crystal	case	theory	remark	molecular adsorption energy (negative if bound) [eV]
amorphous Al2O3 surface with an OH density of 7.2 nm⁻²	bis(ethylcyclopentadienyl)ruthenium adsorbed on a full inhibitor layer of (dimethylamino)trimethylsilane (bound by SiMe3(NMe2) + H* → SiC3H9* + C2H7N; 2.7 per nm²), surface cell area 1.11 nm²	HSE06-D3(BJ)//r2SCAN+rVV10	not checked against measurements; one patch of a glass that a learned potential made; the slab has a lower form	-0.85
amorphous HfO2 surface with an OH density of 6.7 nm⁻²	bis(ethylcyclopentadienyl)ruthenium adsorbed on a full inhibitor layer of trimethoxy(propyl)silane (bound by Si(nPr)(OMe)3 + H* → SiC5H13O2* + CH4O; 2.5 per nm²), surface cell area 1.19 nm²	rev-vdW-DF2//r2SCAN+rVV10	not checked against measurements; one patch of a glass that a learned potential made	-0.64
a-Si3N4 slab terminated by NH2 (4.3 nm⁻²) and NH (4.3 nm⁻²)	tricarbonyl(cycloheptatriene)molybdenum adsorbed, surface cell area 1.16 nm²	HSE06-D3(BJ)//r2SCAN+rVV10	not checked against measurements; one patch of a glass that a learned potential made; the slab has a lower form	-1.03
clean (111) surface of copper	pentakis(dimethylamido)tantalum adsorbed, surface cell area 0.88 nm²	optB88-vdW//r2SCAN+rVV10	not checked against measurements; crowded by its periodic images	-1.34
methylated amorphous SiO2 (a model of SiOCH), with 2.8 Si-CH3 and 1.4 OH per nm²	butyl(dimethylamino)dimethylsilane adsorbed, 1.45 nm² cell	HSE06-D3(BJ)//r2SCAN+rVV10	not checked against measurements; one patch of a glass that a learned potential made; the slab may have a lower form	-1.14
clean (110) surface of molybdenum	MoCl5 adsorbed on a full inhibitor layer of pyrrole (bound by pyrrole → C4H4N* + ½ H2; 4.6 per nm²), surface cell area 1.54 nm²	optB88-vdW//r2SCAN+rVV10	not checked against measurements; the adsorbed precursor is ionized, so this holds only at about one per cell	-2.09
amorphous TiO2 surface with an OH density of 4.1 nm⁻²	HfCl4 adsorbed on a full inhibitor layer of trimethoxy(propyl)silane (bound by Si(nPr)(OMe)3 + H* → SiC5H13O2* + CH4O; 2.0 per nm²), less one molecule per cell,, surface cell area 1.46 nm²	ωB97M-V//r2SCAN+rVV10	not checked against measurements; one patch of a glass that a learned potential made	-2.00
clean (0001) surface of ruthenium	HfCl4 adsorbed on a full inhibitor layer of 2,2,6,6-tetramethyl-3,5-heptanedione (enol) (bound by Hthd → C11H19O2* + ½ H2; 1.9 per nm²), less one molecule per cell,, surface cell area 1.57 nm²	rev-vdW-DF2//r2SCAN+rVV10	not checked against measurements	-2.47
bare W(110)	(diethylamino)trimethylsilane adsorbed, 1.13 nm² cell	r2SCAN+rVV10	-	-1.18
clean TiN(100)	3-hexyne adsorbed, surface cell area 1.16 nm²	r2SCAN+rVV10	not checked against measurements	-1.14
Mo native oxide, modeled as a-MoO3 with 4.1 OH/nm²	tetraisopropoxohafnium adsorbed, surface cell area 1.46 nm²	optB88-vdW//r2SCAN+rVV10	not checked against measurements; includes a rearrangement of the surface; one patch of a glass that a learned potential made	-2.23
amorphous Ta2O5 surface with an OH density of 4.7 nm⁻²	tricarbonyl(trimethylenemethane)ruthenium adsorbed on a full inhibitor layer of trimethoxy(propyl)silane (bound by Si(nPr)(OMe)3 + H* → SiC5H13O2* + CH4O; 1.6 per nm²), less one molecule per cell,, surface cell area 1.27 nm²	optB88-vdW//r2SCAN+rVV10	not checked against measurements; one patch of a glass that a learned potential made; the slab has a lower form	-0.82
clean (0001) surface of cobalt	tricarbonyl(trimethylenemethane)ruthenium adsorbed on a full inhibitor layer of bis(dimethylamino)dimethylsilane (bound by SiMe2(NMe2)2 → SiC6H17N2* + ½ H2; 0.7 per nm²), surface cell area 1.47 nm²	rev-vdW-DF2//r2SCAN+rVV10	not checked against measurements	-2.17
Si(100)-(2×1), with one H on each dimer atom	tricarbonyl(2,3-dimethylbutadiene)ruthenium adsorbed, 1.18 nm² cell	r2SCAN+rVV10	not checked against measurements	-0.55
AlN(0001) slab in which three of every four top aluminum atoms carry NH2 and the fourth carries NH3	butanal adsorbed, surface cell area 1.00 nm²	optB88-vdW//r2SCAN+rVV10	not checked against measurements; a lower, reacted state exists; the polar slab has an unscreened field	-0.58
bare WC(0001), ending in W	MoCl5 adsorbed on a full inhibitor layer of aniline (bound by aniline → C6H6N* + ½ H2; 3.4 per nm²), surface cell area 0.88 nm²	optB88-vdW//r2SCAN+rVV10	not checked against measurements; the adsorbed precursor is ionized, so this holds only at about one per cell	-2.32
clean TiSi2(001) with the C54 structure	tricarbonyl(2,3-dimethylbutadiene)ruthenium adsorbed, surface cell area 1.57 nm²	rev-vdW-DF2//r2SCAN+rVV10	not checked against measurements; the slab has a lower form	-2.90